Simulation summary

DFT-HSE06 gives Pt_i in hafnon (hafnium silicate) (with the pure elements as reservoirs) (remark: a lower state may be missing; a hybrid suits this metal reservoir poorly; not checked against measurements) a formation energy (charge 0, Fermi level at VBM) of 6.51 eV, a formation energy (charge -2, Fermi level at VBM) of 16.89 eV and a formation energy (charge -4, Fermi level at VBM) of 30.03 eV.

r2SCAN+rVV10 with HSE06 band edges predicts that Na_i in rhombohedral Bi3SbTe6 (R-3m) (an ordered alloy, in the growth that favours it most, with chemical potentials relative to the elements of -1.78 eV for Na) (remark: a lower state may be missing; not checked against measurements) has a formation energy (charge +1, Fermi level at VBM) of 0.25 eV and a formation energy for EF in the middle of the band gap of 0.60 eV.

r2SCAN with HSE06 band edges predicts that Mo_Zn in ordered inverse spinel zinc orthostannate (P4122) (on the 4a site with 6 O neighbours at a mean 2.13 Å, in the growth that favours it most, with chemical potentials relative to the elements of -0.86 eV for Mo and -0.48 eV for Zn) (remark: a lower state may be missing; an unsure finite-size correction; not checked against measurements) has a formation energy (charge +4, Fermi level at VBM) of -6.47 eV and a formation energy (charge +3, Fermi level at VBM) of -5.72 eV.

r2SCAN with HSE06 band edges + a hydrogenic model with r2SCAN's band mass gives Ge_Ga in luzonite Ga3AlAs4 (P-43m) (an ordered alloy, in the growth that favours it most, with chemical potentials relative to the elements of -0.05 eV for Ge and -0.83 eV for Ga) (remark: not checked against measurements) a formation energy (charge 0, Fermi level at VBM) of 1.23 eV.

r2SCAN+rVV10 with HSE06 band edges predicts that interstitial Ti in GaAlSb2 (P-4m2) (an ordered alloy, in the growth that favours it most, with chemical potentials relative to the elements of -1.04 eV for Ti) (remark: a lower state may be missing; the defect may not keep this charge in a larger cell; an unsure finite-size correction; not checked against measurements) has a formation energy (charge +4, Fermi level at VBM) of 2.13 eV.

r2SCAN with HSE06 band edges gives Y on Al's site in InAl3As4 (P-43m) (an ordered alloy, in the growth that favours it most, with chemical potentials relative to the elements of -2.86 eV for Y and -0.47 eV for Al) (remark: not checked against measurements) a formation energy (charge 0, Fermi level at VBM) of 1.88 eV and a formation energy for EF in the middle of the band gap of 1.88 eV.

r2SCAN with HSE06 band edges gives Cd_Mg in tetragonal magnesium fluoride (in the growth that favours it most, with chemical potentials relative to the elements of -5.32 eV for Cd and -9.34 eV for Mg) (remark: not checked against measurements) a formation energy (charge 0, Fermi level at VBM) of 0.55 eV, a formation energy (charge -1, Fermi level at VBM) of 9.34 eV and a formation energy (charge -2, Fermi level at VBM) of 18.10 eV.

r2SCAN+rVV10 with HSE06 band edges + a hydrogenic model with r2SCAN's band mass predicts that Zr_Bi in tellurobismuthite (bismuth telluride) (in the growth that favours it most, with chemical potentials relative to the elements of -2.29 eV for Zr and 0 eV for Bi) (remark: not checked against measurements) has a formation energy (charge 0, Fermi level at VBM) of 0.74 eV.

r2SCAN with HSE06 band edges predicts that Ta_Mg in orthorhombic MgZnO2 (Pmc21) (an ordered alloy, in the growth that favours it most, with chemical potentials relative to the elements of -3.13 eV for Ta and -2.66 eV for Mg) (remark: the host itself is unstable; the chemical potentials are unsure; an unsure finite-size correction; not checked against measurements) has a formation energy (charge +3, Fermi level at VBM) of -5.95 eV and a formation energy for EF in the middle of the band gap of -0.15 eV.

r2SCAN with HSE06 band edges gives Pt on Mg's site in MgZn7Se8 (F-43m) (an ordered alloy, in the growth that favours it most, with chemical potentials relative to the elements of -0.21 eV for Pt and -2.36 eV for Mg) (remark: not checked against measurements) a formation energy (charge +2, Fermi level at VBM) of 1.03 eV, a formation energy (charge +1, Fermi level at VBM) of 1.11 eV, a formation energy (charge 0, Fermi level at VBM) of 1.95 eV, a formation energy (charge -1, Fermi level at VBM) of 3.75 eV, a formation energy (charge -2, Fermi level at VBM) of 6.06 eV and a formation energy for EF in the middle of the band gap of 1.95 eV.

r2SCAN with HSE06 band edges predicts that Mn on Mg's site in MgAl2O4 spinel (Fd-3m) (in the growth that favours it most, with chemical potentials relative to the elements of 0 eV for Mn and -2.09 eV for Mg) (remark: an unsure finite-size correction; not checked against measurements) has a formation energy (charge +3, Fermi level at VBM) of -4.69 eV.

r2SCAN with HSE06 band edges predicts that Mo_Zn in zincblende zinc sulphide (in the growth that favours it most, with chemical potentials relative to the elements of 0 eV for Mo and -0.5 eV for Zn) (remark: not checked against measurements) has a formation energy (charge +2, Fermi level at VBM) of -0.42 eV, a formation energy (charge +1, Fermi level at VBM) of 0.86 eV, a formation energy (charge 0, Fermi level at VBM) of 2.94 eV, a formation energy (charge -1, Fermi level at VBM) of 6.55 eV, a formation energy (charge -2, Fermi level at VBM) of 9.65 eV and a formation energy for EF in the middle of the band gap of 2.55 eV.